Calculated properties

reaction 1/2 [RuCl2(CO)3]2(g) + 2 HI(g) → Ru(s) + 3 CO(g) + I2(g) + 2 HCl(g)
functional: r²SCAN+rVV10//rev-vdW-DF2
remark: this method missed its lab check, putting depositions too far uphill
ΔE<sub>rxn</sub> (electronic): 3.58 eV
free energy of reaction, ΔG<sub>r</sub>, at 200 °C and a partial pressure of 1 bar for each gas: 1.01 eV
free energy of reaction, ΔG<sub>r</sub>, at 300 °C and a partial pressure of 1 bar for each gas: 0.51 eV
free energy of reaction, ΔG<sub>r</sub>, at 400 °C and a partial pressure of 1 bar for each gas: 0.02 eV